DFT results

rock-salt LiI by r²SCAN+rVV10 => relative energy of the sphalerite-type modification 2 meV atom⁻¹
PdH (Fm-3m) by r2SCAN => relative energy of the sphalerite-type modification -51 meV atom⁻¹
LiAt (Fm-3m) by r²SCAN+rVV10 => relative energy of the sphalerite-type modification 10 meV atom⁻¹
rock-salt LiBr (#225) by r²SCAN+rVV10 => relative energy of the sphalerite-type modification 16 meV atom⁻¹